- Hf₂TiN (Immm), (010) surface plane, 6.1 Å film: DFT-HSE06 theoretical electronic band gap 0.0 eV
- plumbous oxide (PbO) (P2₁2₁2₁): GAM (remark: doubtful: it includes the strain energy of another functional's geometry) formation enthalpy -0.9 eV atom⁻¹ [measured: PbO (β (yellow)): formation enthalpy = -51.94 kcal/mol (298 K)]
- Ti₂Co₃Pt₃ (R3̄m): DFT-PBEsol magnetic moment 0.3 μ_B/atom
- calcium metagermanate wollastonite, Au replacing Ge (site 2 of 3), 1 in 6: MACE-MPA-0 (machine-learned potential) ΔE_sub 6.9 eV
- HfAg₈ (I4/mmm): vdW-DF2 (remark: doubtful: it includes the strain energy of another functional's geometry) formation enthalpy 0.2 eV atom⁻¹
- Na₄GaI₅ (C2/m), (100) surface plane, 19.7 Å film: DFT-HSE06 conduction band minimum below the vacuum level 2.0 eV
- Pb₄SnS₅ (I4/m), (100) surface plane, 4.6 Å film: DFT (LDA) valence band maximum below the vacuum level 4.6 eV
- lithium metaplumbate (Li₂PbO₃) (C2/c), (010) surface plane, 13.9 Å film: DFT-HSE06 valence band maximum below the vacuum level 6.3 eV